DFT results

Y2WO6 (P2/c), Li on Y's site by the study of a defect (r2SCAN, against HSE06's band edges) => formation energy of the defect with the Fermi level at mid-gap, under growth conditions that favour it 1.68 eV
TaLiTeO$_{6}$(11-26) (R3, no. 146) by r2SCAN => surface energy 1.4 J/m2
brannerite-type MnV2O6 (C2/m) by r2SCAN+rVV10 => modulus of rigidity 55 GPa, Young modulus 140 GPa
Zr$_{4}$GaN$_{3}$ (P6$_{3}$/mmc, no. 194) by r2SCAN+rVV10 => elongation of the equilibrium morphology 1.23, Wulff shape flatness 1, Wulff area fraction of the main facet family 36 %, Wulff-averaged surface energy 2.196 J/m2, formation energy of a 5 nm nanoparticle -1.430 eV per atom, sphericity of the equilibrium crystal shape 0.94